Calculated properties

At the HSE06 ΔSCF on r²SCAN geometries level, an O atom (of a hydroxyl; neighbours Zn at 1.91 Å (which has 4 O), In at 2.30 Å (6 O); H at 0.976 Å; 0.98 Å from the defect) at interstitial H (charge +1; as a hydroxyl; nearest metals Zn at 2.4 Å, In at 2.6 Å, In at 2.8 Å, In at 2.9 Å and In at 3.0 Å) in amorphous oxide of In and Zn in the atomic ratio 2:1 (remark: a learned potential made the glass; the structure isn't a minimum in HSE06; without the cell's charged background, about 0.2 eV higher per unit of positive charge) shows a ΔEB(O 1s) with respect to the pristine-film O average of 1.27 eV.